At the DFT (r2SCAN) level, hexagonal Nd3NiGaS7 (P63) shows a B/G of 1.95, a longitudinal wave speed c_L of 4.61 km/s, a shear wave velocity of 2.55 km/s, a mean sound speed of 2.84 km/s, a Debye temperature of 302 K and a minimum lattice thermal conductivity of 0.69 W/mK.

At the DFT (r2SCAN) level, Sr2Zn2In (Cmmm) shows an electric field gradient V_zz at Sr of 1.60 ×10²¹ V/m², an electric field gradient asymmetry η at the strontium nucleus of 0.95, an absolute value of eQV_zz/h at the strontium nucleus of 11.8 MHz, a highest Sr NQR frequency of 1.82 MHz, an electric field gradient V_zz at Zn of 5.35 ×10²¹ V/m² and an electric field gradient asymmetry η at the zinc nucleus of 0.44.

At the DFT (r2SCAN) level, orthorhombic ScMg2Ni (Cmcm) shows a CIE 1976 lightness of 82, an a* (CIELAB colour) of -4, a b* value of 2 and a metric chroma C*_ab of 5.

At the DFT (r2SCAN) level, orthorhombic ScPd5Pt6 (Immm) shows an elastic constant C11 of 275 GPa, an elastic constant C12 of 179 GPa, an elastic constant C13 of 201 GPa, an elastic constant C22 of 282 GPa, an elastic constant C23 of 173 GPa and an elastic constant C33 of 278 GPa.

According to DFT (r2SCAN), TiNb2Cu (P4mm) (remark: metallic, and in good metals electrons carry most of the heat) has a B/G of 3.17, a longitudinal wave speed c_L of 5.28 km/s, a shear wave velocity of 2.49 km/s, a mean sound speed of 2.80 km/s, a Debye temperature of 330 K and a minimum lattice thermal conductivity of 0.89 W/mK.

According to r2SCAN+rVV10, RbNaIrBr6 (P312) has a formation enthalpy of -0.94 eV per atom.

At the DFT (r2SCAN) level, rhombohedral InV9S12 (R-3) shows an effective mass of electrons of 6.30 mₑ.

According to DFT (r2SCAN), orthorhombic Sr2AgZn5 (Cmcm) has a mean Bader basin volume V_Bader of Sr of 19.7 Å^3, a mean Bader basin volume V_Bader of Ag of 31.5 Å^3 and a mean Bader basin volume V_Bader of Zn of 20.8 Å^3.

According to r2SCAN+U shifted to the HSE06 gap, orthorhombic NiV2O6 (nickel metavanadate) (Amm2) has a n (E ∥ a, λ = 589 nm) of 2.15, an index of refraction along b at a wavelength of 589 nm of 2.03 and an index of refraction for c-polarized light (589 nm) of 2.17.

At the r2SCAN shifted to the HSE06 gap with spin–orbit coupling level, Cs2KScAt6 (Fm-3m) shows a long-wavelength refractive index of 2.03, a clamped-ion dielectric permittivity ε(∞) of 4.11, a refractive index n (λ = 589 nm) of 2.19, an energy at which direct absorption first reaches 1 per micrometre of 2.66 eV, a calculated blueshift of the absorption onset from the bandgap of 0.02 eV and an energy at which direct absorption first reaches 10 per micrometre of 2.87 eV.

According to DFT (r2SCAN), rhombohedral Li4BiSc3S8 (R-3m) has an absolute value of eQV_zz/h at the scandium nucleus of 3.18 MHz and a highest Sc NQR frequency of 0.651 MHz.

According to r2SCAN shifted to the HSE06 gap, trigonal CeTh2O6 (P-3m1) has a long-wavelength refractive index of 2.16, a clamped-ion dielectric permittivity ε(∞) of 4.68, a refractive index n (λ = 589 nm) of 2.24, a static electronic birefringence of 0.007, a birefringence at 589 nm of 0.014 and an Abbe number V_d of 20.